Computed values

formula, space group, method, result
F3O2Pt2, "C2/c, no. 15", r2SCAN meta-GGA, N(EF) with SOC 0.22 per eV per atom; cohesive energy per atom with spin-orbit coupling (SOC) 3.70 eV/atom
K4La3CeTe8, R-3m, r2SCAN+rVV10, onset of opposite-spin states below the top of the valence band 0.77 eV; spin splitting between the conduction band edges 0.12 eV
Cu6F11O, "P1, no. 1", r2SCAN meta-GGA, largest magnetic moment from the spin density integrated over an atomic sphere 0.95 μB
O8RuSnSr4, "P4/mmm, no. 123", r2SCAN meta-GGA, magnetic transition temperature from mean-field theory (MFT) 427 K; paramagnetic Curie temperature θp 427 K; bandwidth of spin-wave excitations 345 meV
Co3CuZr2, "P63/mmc, no. 194", r2SCAN meta-GGA, width of the hyperbolic frequency range 0.00 eV; mean imaginary dielectric constant ε₂ due to interband transitions at wavelengths of 800 to 2500 nm 49
FeScSi2Ti, "C2/m, no. 12", r2SCAN meta-GGA, Sc 3d PDOS at EF (states/eV/Sc atom) 0.56; Ti 3d PDOS at EF (states/eV/Ti atom) 1.21; Fe 3d PDOS at EF (states/eV/Fe atom) 1.03; Si 3p PDOS at EF (states/eV/Si atom) 0.13
Mg3Cu2Al, Fd-3m, r2SCAN meta-GGA, Cu 3d orbital occupancy per atom 9.8; EF-referenced center of mass of the occupied Cu 3d partial DOS -3.72 eV; Al 3p orbital occupancy per atom 3.3; EF-referenced center of mass of the occupied Al 3p partial DOS -3.41 eV
Sc3Fe4Ge2Si2, Immm, r2SCAN meta-GGA, E_f -0.57 eV/atom